Simulation summary

Compound & Space group & Case & Theory & Remark & Result \\
\hline
Hf₂CoN₂ & I4/mmm, tetragonal & - & r²SCAN & - & density of electronic states g(E) within roughly 0.2 eV on either side of the Fermi level 0.342 states/eV per atom; Voigt–Reuss–Hill shear modulus 164.6 GPa; E_Hill 409.6 GPa; C11 499.5 GPa; C12 179.9 GPa; C13 127.7 GPa \\
WPd12 & Im-3 & (001) surface, 3.7 Å film & vdW-DF3-opt2 & - & density of electronic states g(E) within roughly 0.2 eV on either side of the Fermi level 1.319 states/eV per atom \\
Pt5Au4 & I4/mmm & (110) surface, 12.0 Å film & vdW-DF3-opt2 & - & density of electronic states g(E) within roughly 0.2 eV on either side of the Fermi level 1.025 states/eV per atom \\
NbIr & - & thin (101)-oriented layer, slab thickness of about 9 Å & r²SCAN & - & density of electronic states g(E) within roughly 0.2 eV on either side of the Fermi level 0.813 states/eV per atom \\
Hf4AlC2Te & P-6m2 & - & HSE & - & density of electronic states g(E) within roughly 0.2 eV on either side of the Fermi level 0.145 states/eV per atom \\
Sc2Pd2Ge & C2/c & (100) surface, 8.5 Å film & r²SCAN & - & density of electronic states g(E) within roughly 0.2 eV on either side of the Fermi level 0.587 states/eV per atom \\
BaAgGa3 & I4mm & (100) surface, 4.5 Å film & LDA & doubtful & density of electronic states g(E) within roughly 0.2 eV on either side of the Fermi level 0.665 states/eV per atom \\
CaAg2Ge2 & I4/mmm & (100) surface, 4.3 Å film & TM & doubtful & density of electronic states g(E) within roughly 0.2 eV on either side of the Fermi level 0.612 states/eV per atom \\
RhInBi & F-43m & (110) surface, 11.4 Å film & LDA & doubtful & density of electronic states g(E) within roughly 0.2 eV on either side of the Fermi level 0.521 states/eV per atom \\
RhSn₂ & - & thin (101)-oriented layer, ≈11 Å thick, Sn → Ga substitution at the outermost Sn sites & MS-PBEl & - & density of electronic states g(E) within roughly 0.2 eV on either side of the Fermi level 0.509 states/eV per atom \\
La8Al2Ge & C2/m & (100) surface, 8.8 Å film & r²SCAN+SOC & - & density of electronic states g(E) within roughly 0.2 eV on either side of the Fermi level 1.089 states/eV per atom \\
YTi₂Ru₃ & P4/mmm, tetragonal & (110) surface, 4.4 Å slab & BLYP & doubtful & density of electronic states g(E) within roughly 0.2 eV on either side of the Fermi level 0.967 states/eV per atom \\